Simulation summary

At the LDA on r2SCAN+rVV10 geometries level, a shorted capacitor of polar (Pca21) ZrO2 (001) between Mo(110) electrodes (8 cation planes thick, bcc Mo strained to fit the film, abrupt single-domain model, polarization counted from cubic fluorite, with 1/2 O added for each outermost cation at its top interface, at the bottom electrode) (remark: the same calculation in r2SCAN+rVV10 missed its lab check; includes any change in the interface's bonding) shows a change in electron Schottky barrier height on polarization reversal (P away from minus toward the electrode) of -0.06 eV. At the PBEsol on r2SCAN+rVV10 geometries level, a shorted capacitor of polar (Pca21) Hf0.5Zr0.5O2 (111) between Ru(0001) electrodes (6 cation planes thick, ordered alloy, hcp Ru strained to fit the film, abrupt single-domain model, polarization counted from cubic fluorite, with V in place of all the outermost cations and 1/2 O added for each outermost cation at its top interface, at the bottom electrode) (remark: the same calculation in r2SCAN+rVV10 missed its lab check; sensitive to spin; includes any change in the interface's bonding) shows a change in electron Schottky barrier height on polarization reversal (P away from minus toward the electrode) of -0.16 eV. According to r2SCAN+rVV10, a ferroelectric Pca2_1 Hf₀.₅Zr₀.₅O₂(001) film sandwiched between Ti-terminated TiN(111) electrodes under short-circuit conditions (8 cation planes thick, ordered alloy, rock-salt TiN strained to fit the film, abrupt single-domain model, polarization counted from cubic fluorite, with 1/6 O added for each outermost cation at its top interface, at the top electrode) (remark: this method missed its lab check; sensitive to spin; includes any change in the interface's bonding) has a change in electron Schottky barrier height on polarization reversal (P away from minus toward the electrode) of 0.15 eV and a λ_eff of 0.013 Å. At the LDA on r2SCAN+rVV10 geometries level, an MFM capacitor at V = 0 (film: Pca21 Hf₀.₅Zr₀.₅O₂ (001), both electrodes: Mo (110)) (8 cation planes thick, ordered alloy, bcc Mo strained to fit the film, abrupt single-domain model, polarization counted from cubic fluorite, with 1/2 O added and 1/2 H added for each outermost cation at its top interface, at the bottom electrode) (remark: the same calculation in r2SCAN+rVV10 missed its lab check; includes any change in the interface's bonding) shows a change in electron Schottky barrier height on polarization reversal (P away from minus toward the electrode) of 0.07 eV. At the PBEsol on r2SCAN+rVV10 geometries level, a wurtzite ZnO(0001) capacitor with short-circuited W(110) electrodes (8 cation monolayers thick, bcc tungsten strained to fit the film, single domain) (remark: the same calculation in r2SCAN+rVV10 missed its lab check; an interface reacted; sensitive to the k-mesh; a band edge is near the Fermi level in r2SCAN+rVV10, so carriers may spill into the film; includes any change in the interface's bonding) shows a change in electron Schottky barrier height on polarization reversal (P away from minus toward the electrode) of -0.17 eV.